[r2SCAN] Ta₅VS₄ in Aem2, No. 39: formation energy = -0.85 eV/atom